Computed values

According to r2SCAN+U, La2NiTcO6 (space group P21/c) has a density of 7.06 g/cc and an energy relative to the most stable decomposition products of 19 meV atom⁻¹.
At the r²SCAN level, rhombohedral LiAl(CN$_2$)$_2$ (space group #166) shows a density of 2.43 g/cc and a cohesive energy of 5.52 eV per atom.
At the PBE level, tetragonal Ni$_8$Ga (space group #139) shows a density of 8.93 g/cc, an energy relative to the most stable decomposition products of 15 meV atom⁻¹, a cohesive energy of 4.63 eV per atom and an electronic DOS g(E$_F$) of 1.29 per eV per atom.
At the r2SCAN+U level, LiCrBO3 (space group P-1) shows a density of 3.33 g/cc and an energy relative to the most stable decomposition products of 111 meV atom⁻¹.
According to PBE, tetragonal Ta$_2$Ir (space group #140) has a density of 17.42 g/cc, an energy relative to the most stable decomposition products of 97 meV atom⁻¹, a cohesive energy of 8.29 eV per atom and an electronic DOS g(E$_F$) of 0.87 per eV per atom.
According to r²SCAN, K6TiTe4 (space group P63mc) has a density of 2.95 g/cc, an energy relative to the most stable decomposition products of 22 meV atom⁻¹ and a cohesive energy of 2.86 eV per atom.
According to r2SCAN+rVV10, orthorhombic CoO$_2$ (space group #62) has a density of 5.62 g/cc, an energy relative to the most stable decomposition products of 27 meV atom⁻¹, a cohesive energy of 4.72 eV per atom and an electronic DOS g(E$_F$) of 0.08 per eV per atom.
At the r²SCAN level, orthorhombic Sr$_2$RhAs (space group #63) shows a density of 5.98 g/cc, an energy relative to the most stable decomposition products of 129 meV atom⁻¹, a cohesive energy of 3.79 eV per atom and an electronic DOS g(E$_F$) of 0.22 per eV per atom.